Within r²SCAN+rVV10, BaThSb2 [R-3m] is found to have a shortest Th–Sb distance of 3.20 Å and a shortest Ba–Sb distance of 3.50 Å.
Within r2SCAN meta-GGA, Hf2ZrNi4As4 [Pm, No. 6] is found to have a shortest Ni–As distance of 2.36 Å, a shortest Hf–As distance of 2.58 Å, a shortest Hf–Ni distance of 2.73 Å and a shortest Zr–As distance of 2.73 Å.
Within r²SCAN+rVV10, Cs3SnTe3 [C2/c] is found to have a shortest Sn–Te distance of 2.74 Å and a shortest Cs–Te distance of 3.73 Å.
Within r2SCAN meta-GGA, Y2ReC2 [Pnma, No. 62] is found to have a shortest Re–C distance of 1.91 Å and a shortest Y–C distance of 2.50 Å.